First-principles data

Calculations on aluminum arsenide (AlAs) (-2.4% strain applied along the [001] axis) with PBE0@PBE yield a calculated minimum vertical band gap of 3.160 eV. Experiment gives unstrained AlAs (zincblende, F-43m) a smallest direct gap of 3.03 eV (300 K, excitonic gap, photoluminescence).
With GGA-PBEsol, we obtain for trigonal Mg₃CdS₃Te (P3m1) (under biaxial strain of -1% in the (0001) plane) a V/N of 25 Å³ per atom.
With GGA-PBEsol, we obtain for CaZn2O3 (R3) (at 5 GPa) a V/N of 13 Å³ per atom.
With GGA-PBE, we obtain for TiPtP2Cl2 (P2/m) (on the lattice of ZrPtP2Cl2) (remark: doubtful) an electronic DOS in a window of about ±0.2 eV centered on the Fermi energy of 0.307 states/eV per atom.
With GGA-PBEsol, we obtain for orthorhombic ZrSnSi₂O₈ (Amm2) (at 1.5 gigapascals) a hole effective mass m_h* harmonically averaged over directions of 1.935 m_0.
With SevenNet-0 (machine-learned potential), we obtain for rhombohedral SnPbSe₂ (R3̄m) a V/N of 29 Å³ per atom.
Calculations on rhombohedral Rh₄FeCrGe₂ (R3̄m) with GGA-PBEsol yield an a of 4.246 Å, a length of lattice vector c of 20.61 Å, a mass density of 10.29 g/cm³ and an average distance from each atom to its closest neighbor of 2.552 Å.
Calculations on cubic NbTiBaNaO₆ (F4̄3m) with r2SCAN meta-GGA yield an E_form of -3.1 eV/atom.